Calculated properties

According to DFT-r2SCAN, intermetallic MoSn₂ (space group #180) has an atomic volume of 20.8 Å3/atom.

At the DFT-r2SCAN level, calcium lead zirconium oxide (Ca₂PbZrO₆) (space group #14) shows a theoretical density of 5.95 g/cc, a decomposition energy (negative if stable) of 12 meV/atom and an atomization energy per atom of 5.74 eV per atom.

At the DFT-r2SCAN level, strontium copper vanadium oxide (Sr₂CuVO₆) (space group #225) shows a site magnetic moment (max.) of 0.94 Bohr magnetons, a saturation magnetic polarisation J_s of 0.00 T and an energy of the lowest non-ferromagnetic order relative to the ferromagnetic state of -140 meV per magnetic atom.

When BaO (Fm-3m) is measured, the smallest direct gap is 3.98 eV (NaCl type, single crystal, 2 K, direct gap at X point). At the r2SCAN+rVV10 level, rock-salt BaO (space group Fm-3m) shows a computed minimum vertical gap between the valence and conduction bands of 2.27 eV.

According to DFT-r2SCAN, CdIn₂GeN₄ (space group #121) has a high-frequency dielectric constant ε_∞ (r2SCAN) of 7.73.

At the r2SCAN+U+rVV10 level, VSbO₅ (space group #62) shows a theoretical density of 4.42 g/cc and a decomposition energy (negative if stable) of -14 meV/atom.

According to an optimally tuned hybrid (PBE-based), In₈SeS₅Cl₆ (space group #8) has an optimally tuned short-range exact-exchange fraction of 31.4 % and a spread of the Wannier function used for tuning of 2.83 Å².

At the DFT-r2SCAN level, a (211)-oriented intermetallic V₆TcRh surface (space group #139) shows a work function φ of 3.86 eV.

According to r2SCAN+rVV10, intermetallic RhPdBi₂ (space group #164) has an atomic volume of 21.5 Å3/atom.

According to DFT-HSE06, BaRu(SO₄)₂ (space group #147) has a ΔH_f of -1.69 eV per atom.

At the DFT-PBEsol level, intermetallic Hf₄CuAu₃ (space group #25) shows a bulk modulus B_0 of 148 GPa.

At the DFT-r2SCAN level, the (102) surface of Zn4PS2Cl (space group I-42m) shows a surface formation energy of 0.55 J m-2.

According to DFT-HSE06, YBiW2N6 (space group R3) has a computed electronic band gap of 2.09 eV.

At the r2SCAN+U level, Ni₄GeO₆ (space group #164) shows an atomic volume of 9.8 Å3/atom.

According to r2SCAN+rVV10, a (210)-oriented surface of cesium lead indium bromide (Cs₆Pb₅InBr₁₈) (space group #1) has a surface formation energy of 0.21 J m-2.

According to DFT-r2SCAN, intermetallic Fe₂Pt₅ (space group #15) has a magnetization M of 1.21 μB per atom.

According to DFT-r2SCAN, Y3Ni (space group C2/m) has a formation energy of the most stable exchange antisite pair of 3.57 eV.

According to DFT-r2SCAN, a (0001)-oriented HgSi₂O₄ surface (space group #156) has a surface formation energy of 0.02 J m-2.

According to r2SCAN+rVV10, mercury zinc beryllium telluride (HgZnBe₂Te₄) (space group #17) has a bulk modulus B_0 of 54 GPa.

According to revTPSS, intermetallic TaW₂Os (space group #129) has a magnetization M of 0.00 μB per atom.

At the DFT-r2SCAN level, Hf₂Zr₄Pb₂SnC₄ (space group #187) shows a bulk modulus B_0 of 116 GPa.

At the r2SCAN+rVV10 level, alpha-silver(II) sulfate (space group #15) shows a shear modulus of 24 GPa and a Young's modulus of elasticity of 61 GPa.

At the DFT-r2SCAN level, intermetallic Co₈NiCu₆ (space group #164) shows a ΔH_f of 0.01 eV per atom.

According to a search for hops corrected in HSE06 (with a learned potential, which alone relaxed some or all structures), magnesium orthovanadate (space group #212) (ion: Li, by: interstitial, directions: 1) has an E_m (Li_i, lowest-barrier path, HSE06) of 1.93 eV.